First-principles data

We ran optB86b-vdW on a 5-layer stack of WSe2 in AbA CaC AcA CaC AcA stacking (bottom-up stacking notation, uppercase anions) (remark: not checked against measurements) and found that its V_2 − V_1 (mean electrostatic potential at each layer's atoms, layers numbered from the bottom) is 57.6 mV, its V_3 − V_2 (mean electrostatic potential at each layer's atoms, layers numbered from the bottom) is 0.7 mV, its V_4 − V_3 (mean electrostatic potential at each layer's atoms, layers numbered from the bottom) is -0.1 mV and its V_5 − V_4 (mean electrostatic potential at each layer's atoms, layers numbered from the bottom) is -8.8 mV.

We ran HSE06 on r2SCAN+rVV10 geometries on a 5-layer stack of BN in Ab Ca Bc Ab Ba stacking (bottom-up stacking notation, uppercase anions) (remark: not checked against measurements) and found that its V_2 − V_1 (mean electrostatic potential at each layer's atoms, layers numbered from the bottom) is -91.2 mV, its V_3 − V_2 (mean electrostatic potential at each layer's atoms, layers numbered from the bottom) is -116.8 mV, its V_4 − V_3 (mean electrostatic potential at each layer's atoms, layers numbered from the bottom) is -117.0 mV and its V_5 − V_4 (mean electrostatic potential at each layer's atoms, layers numbered from the bottom) is -22.5 mV.

We ran optB86b-vdW on a 5-layer stack of WS2 in AbA CaC AbA CaC AcA stacking (bottom-up stacking notation, uppercase anions) (remark: not checked against measurements) and found that its V_2 − V_1 (mean electrostatic potential at each layer's atoms, layers numbered from the bottom) is 63.9 mV, its V_3 − V_2 (mean electrostatic potential at each layer's atoms, layers numbered from the bottom) is -56.2 mV, its V_4 − V_3 (mean electrostatic potential at each layer's atoms, layers numbered from the bottom) is 56.0 mV and its V_5 − V_4 (mean electrostatic potential at each layer's atoms, layers numbered from the bottom) is -7.3 mV.

When 5-layer MoS2 with AbA BcB AbA CaC AbA stacking (bottom-up stacking notation, uppercase anions) is calculated with rev-vdW-DF2 with spin-orbit coupling (remark: not checked against measurements), the V_2 − V_1 (mean electrostatic potential at each layer's atoms, layers numbered from the bottom) is -51.1 mV, the V_3 − V_2 (mean electrostatic potential at each layer's atoms, layers numbered from the bottom) is 61.4 mV, the V_4 − V_3 (mean electrostatic potential at each layer's atoms, layers numbered from the bottom) is 61.7 mV and the V_5 − V_4 (mean electrostatic potential at each layer's atoms, layers numbered from the bottom) is -70.0 mV.